First-principles data

With DFT (r2SCAN), we obtain for La$_2$Te (R$\bar{3}$m, #166) a maximum local magnetic moment of 0.21 μB, a volume magnetization μ$_{0M}$ of 0.00 T, an absolute DOS spin polarization at E$_F$ of 0.00 % and a min(E$_{non}$-FM) − E$_{FM}$ of -34 meV per magnetic atom.

Calculations on Cu$_2$CdSiTe$_3$S (Cm, #8) with Boltzmann equation in r2SCAN yield a coherence fraction κ$_C$/(κ$_P$ + κ$_C$) at 300 K from r2SCAN BTE calculations of 2.09 %, a κ$_L$ anisotropy (max/min) at 300 K from the r²SCAN phonon BTE of 1.32, a smallest principal value of the lattice thermal conductivity tensor at 300 K from the Boltzmann transport equation with r²SCAN of 3.06 W/(m K), a mean relative phonon linewidth at 300 K (BTE, r2SCAN) of 2.20 % and a r2SCAN direction-averaged lattice thermal conductivity κ$_L$ at 300 K of 3.56 W/(m K).

Calculations on alpha-NaSbS$_2$ with r2SCAN+rVV10 yield a ρ$_{calc}$ of 3.67 g/cm^3, a decomposition energy ΔE$_d$ (compound minus competing phases) of -59 meV per atom and an E$_{coh}$ of 3.33 eV atom⁻¹. In experiments on NaSbS2 (β, NaCl type, high-temperature modification, Fm-3m), the density is 3.54 g/cm³ (directly measured, not X-ray density).

With r2SCAN+rVV10, we obtain for CuNiSbS$_3$ (P2$_1$2$_1$2$_1$, #19) a ρ$_{calc}$ of 5.13 g/cm^3, a decomposition energy ΔE$_d$ (compound minus competing phases) of -5 meV per atom and an E$_{coh}$ of 3.91 eV atom⁻¹. Experiment gives CuNiSbS3 (P212121) a density of 4.97 g/cm³ (lapieite).

Calculations on the (10$\bar{1}$3) facet of TiCuSn (P6$_3$mc, #186) with r2SCAN+rVV10 yield a surface energy per unit area of 1.59 J/m2.

Calculations on ilmenite-type NiTiO$_3$ (temperature: 300, grain: 1) with Boltzmann equation in r2SCAN+U yield a r2SCAN+U BTE mode-averaged phonon linewidth normalized by frequency at 300 K of 2.00 % and a relative contribution of phonon coherences to the lattice thermal conductivity at 300 K (BTE, r2SCAN+U) of 4.00 %.

Calculations on Y$_3$NbO$_7$ (C222$_1$, #20) with DFT (r2SCAN) yield a compression modulus of 146 GPa.

Calculations on Ca2ScRuO6 (P21/c) with DFT (r2SCAN) yield a modulus of elasticity in shear of 91 GPa and a tensile modulus of 231 GPa.

Calculations on CaTiSiO5 (C2/c) with PBE0 yield a calculated direct gap E$_g$^dir of 5.60 eV, a ρ$_{calc}$ of 3.54 g/cm^3 and a decomposition energy ΔE$_d$ (compound minus competing phases) of -17 meV per atom. Experimentally, it has a density of 3.53 g/cm³ (titanite, calculated from X-ray cell).

Calculations on ilmenite-type ZnTiO$_3$ with PBE0 yield a formation energy from the elements of -2.55 eV atom⁻¹. Measurements on it find a formation enthalpy of -309.1 kcal/mol, or -2.681 eV/atom (298 K).

Calculations on the (10-12) surface of PrAl2Si2 (P-3m1) with r2SCAN+rVV10 yield a WF of 4.23 eV.

With AMSET without the carriers' screening of phonons (r2SCAN's bands fitted to HSE06's, with spin-orbit coupling), we obtain for Mg$_3$HgTe$_4$ (P$\bar{4}$3m, #215) a ratio of POP to total scattering rate for electrons in the pristine crystal at T = 600 K of 98 %, an AMSET peak σS² along the most favourable axis divided by σS² along the least favourable axis at equal n-type doping and 600 K of 1.0, a maximum n-type power factor along the best axis at 600 K (AMSET) of 5.6 μW/(cm K²), an n-type electrical conductivity from AMSET at a carrier density of 10¹⁹ cm⁻³ and T = 600 K of 92 S/cm and an electron mobility at n = 10¹⁹ cm⁻³ and 600 K (AMSET) of 57 cm2/V·s.

With DFT (r2SCAN), we obtain for InHf$_4$N$_3$ (P$\bar{6}$m2, #187) a formation energy from the elements of -1.47 eV atom⁻¹.

With DFT (r2SCAN), we obtain for Re$_{12}$Fe$_{17}$ (I$\bar{4}$3m, #217) a formation energy from the elements of 0.18 eV atom⁻¹.

With r2SCAN with independent particles and HSE06's gap, at long wavelengths, we obtain for tetragonal LaOF (P4/nmm, #129) a static birefringence Δn (IPA) of 0.043 and an independent-particle refractive index in the long-wavelength limit of 1.80.

Calculations on ZnBeO2 (I-42d) (temperature: 300, mass of: Be, mass: 65.4) with Boltzmann equation in r2SCAN, with Be's mass set to 65.4 yield a share of κ$_{lat}$ due to interband phonon tunnelling at 300 K (r2SCAN, Boltzmann equation, mass substitution on one element) of 1.36 %, a 4-phonon to total scattering rate ratio τ$_{4ph}$⁻¹/τ$_{tot}$⁻¹ for heat-carrying modes with one element's mass rescaled (phonon BTE, r2SCAN, 300 K) of 4.6 %, a Λ$_{50}$ at 300 K (phonon BTE, r2SCAN, mass of one element changed) of 139.0 nm, a r2SCAN phonon thermal conductivity in the a direction at 300 K from Boltzmann transport theory with one element's mass artificially altered of 31.62 W/(m K), a phonon thermal conductivity along the b axis at T = 300 K from r²SCAN Boltzmann transport calculations with the mass of one atomic species modified of 31.62 W/(m K) and a κ$_L$ along c at 300 K (r2SCAN BTE, mass of one atomic species changed) of 25.98 W/(m K).